Crystal & Space group & Case & Theory & Remark & Result \\
\hline
Cr2Ag2SbS6 & C2/m & - & DFT (LDA) & - & maximum spin magnetic moment on a single atom 2.587 Bohr magnetons \\
Al3Pd4Zr (10-10) surface & R-3m & slab thickness = 6.3 Å & DFT (PBEsol) & - & average nearest-neighbour interatomic distance 2.552 Å; separation of the film's two opposite outermost atomic planes 5.033 Å; closest atom–atom distance 2.434 Å \\
Cr3Hf & C2/m & Sc(Hf) defect (16-fold site), substituted fraction x = 1/9 & DFT (r2SCAN) & - & unit-cell edge length a 8.651 Å; b-axis length 4.995 Å; unit-cell edge length c 8.329 Å; ⟨d⟩ from the doped site to its 16 NNs 2.965 Å; volumetric strain based on volume per atom 0.024 % \\
Mg2Al2Se3Te2 & P-3m1 & - & rVV10 & - & bulk elastic modulus 35 GPa \\
In2Ga4Te3SSe2 & Cm & - & optB88-vdW & - & electron effective mass 0.26 m0 \\
Ni3Mn (100) surface & I4/mmm & slab thickness = 3.5 Å & BEEF-vdW & not the ground state & electronic DOS in a window of about ±0.2 eV centered on the Fermi energy 1.218 states/eV per atom; degree of spin polarisation around EF -65.73 %; maximum spin magnetic moment on a single atom 3.907 Bohr magnetons \\
Cu4PdNb & F-43m & Mo(Nb) defect, substituted fraction x = 1/4 & hybrid DFT (HSE06) & - & electronic DOS in a window of about ±0.4 eV centered on the Fermi energy 0.454 states/eV per atom \\
Ta2Mo2C3 & C2/m & - & hybrid DFT (HSE06) & - & electronic DOS in a window of about ±0.2 eV centered on the Fermi energy 0.294 states/eV per atom \\
Cr2ReO6 (100) surface & P42/mnm & slab thickness = 4.5 Å & DFT (PBEsol) & - & maximum spin magnetic moment on a single atom 2.173 Bohr magnetons \\
alpha-YSF & P4/nmm & (100) surface, 3.7 Å film & hybrid DFT (HSE06) & - & valence band maximum below the vacuum level 7.14 eV \\
Bi5SbSe3Te6 & Cm & 2D form, 2-layer & r2SCAN+D3(BJ) & doubtful & valence band maximum below the vacuum level 5.47 eV \\
Al2Pd9Ti & P4/mmm & Ag(Pd) defect (site 3 of 4), substituted fraction x = 1/36 & DFT (r2SCAN) & - & unit-cell edge length a 3.902 Å; unit-cell edge length c 11.54 Å; ⟨d⟩ from the doped site to its 12 NNs 2.774 Å; volumetric strain based on volume per atom 0.328 % \\
Zr4MoHfN6 & Pm & - & DFT (r2SCAN) & - & cell volume per atom 11.7 Å^3/atom \\
Ta5Se8 & C2/m & Cl(Se) defect (site 1 of 3), substituted fraction x = 1/16 & hybrid DFT (HSE06) & - & electronic DOS in a window of about ±0.4 eV centered on the Fermi energy 0.351 states/eV per atom \\
PdK2S2 & Cmc21 & - & hybrid DFT (HSE06) & - & cell volume per atom 25.1 Å^3/atom \\
Sn2Mg2GeO8 & C2/m & - & MACE-MPA-0 (machine-learned potential) & - & bulk elastic modulus 93 GPa \\
Pb3ZnS4 & Pm-3m & - & DFT (r2SCAN) & - & electronic DOS in a window of about ±0.4 eV centered on the Fermi energy 0.146 states/eV per atom \\
Pt5V4Ti & P4/mmm & - & optB88-vdW & doubtful: it includes the strain energy of another functional's geometry & enthalpy of formation -0.64 eV/atom \\
NiTiSrAs2 & I-4m2 & - & hybrid DFT (HSE06) & - & calculated bandgap 0.47 eV \\
Pb8S5Se3 & P-1 & H(i)^{0} defect, 32-atom supercell, referenced to the pure elements & SCAN & doubtful: it includes the strain energy of another functional's geometry & formation energy 1.10 eV \\
Sb2SSeTe & - & sheet & DFT (LDA) & doubtful & conduction band minimum below the vacuum level 5.03 eV \\
Sn2CuPd9 & P4/mmm & As(Sn) defect, substituted fraction x = 1/4 & optPBE-vdW & - & electronic DOS in a window of about ±0.4 eV centered on the Fermi energy 0.850 states/eV per atom \\
ZnHgCd4Te6 & R3 & Te(i)^{0} defect, 24 atoms/cell & hybrid DFT (HSE06) & - & largest displacement magnitude among host-lattice atoms 1.393 Å \\
Sr2CaMg3 & - & (110) film, about 9 Å thick (on the ordered crystal's own axes), with Y for the outermost Ca & DFT (r2SCAN) & - & work function 3.14 eV \\
Cr7V & I4/mmm & - & DFT (LDA) & - & electronic DOS in a window of about ±0.2 eV centered on the Fermi energy 0.621 states/eV per atom \\
NiGe & P4/nmm & (001) surface, 4.8 Å film & r2SCAN+rVV10 & doubtful & electronic DOS in a window of about ±0.2 eV centered on the Fermi energy 0.269 states/eV per atom \\
CaSn2Sb & P4/mmm & neutral Sn interstitial, 32-atom cell, from the pure elements & DFT (PBEsol) & - & formation energy 1.95 eV \\
Sc2Se & P63/mmc & - & DFT (LDA) & doubtful: it includes the strain energy of another functional's geometry & enthalpy of formation -1.05 eV/atom \\
OsBaF6 & R-3m & Y(Ba) defect, substituted fraction x = 1/4 & DFT (PBEsol) & - & net spin magnetisation per cell 7 Bohr magnetons; maximum spin magnetic moment on a single atom 1.073 Bohr magnetons \\
Sc2MnGe2 & P4/mbm & (100) surface, 9.8 Å film & hybrid DFT (HSE06) & not the ground state & net spin moment 0.88 μB/atom \\
ZrNbRu2 & Fm-3m & (110) surface, 6.7 Å film & vdW-DF-C09 & - & work function 4.12 eV \\
Sn2AuPd3Sb6 (0001) surface & R-3 & slab thickness = 3.8 Å & DFT (r2SCAN) & - & surface energy γ 0.43 J/m² \\